Compound; Case; Functional; Remark; Result
amorphous Si40O40N18C10H14 cell representing SiOCN with 11 at.% H; reaction Si-N + HCl → Si-Cl + H-N of one molecule with one Si-N bond, at one 1.75 Å bond picked for a low product, with the attacked Si bonded to 2 O and 2 N, and the leaving N to 3 Si at angles of 125° and 126° to the bond, at the transition state; r2SCAN+rVV10; "the glass is a bond-switching model; the highest of 2 saddles"; "r(Si_attacked–N_leaving) 1.95 Å; Si–Cl_mol distance at the attacked Si 2.47 Å; distance of the transferred hydrogen atom from the molecule's chlorine atom 2.20 Å; r(leaving N···transferred H) 1.04 Å"
Si2N2O glass; reaction Si-N + HF → Si-F + H-N of one molecule with one Si-N bond, at one 1.75 Å bond picked as typical, with the attacked Si bonded to 2 O and 2 N, and the leaving N to 3 Si at angles of 131° and 132° to the bond, with the molecule beside it, before it reacts; r2SCAN+rVV10; a learned potential made the glass; "r(Si_attacked–N_leaving) 1.75 Å; Si–F_mol distance at the attacked Si 3.28 Å; distance of the transferred hydrogen atom from the molecule's fluorine atom 0.95 Å; r(leaving N···transferred H) 2.87 Å"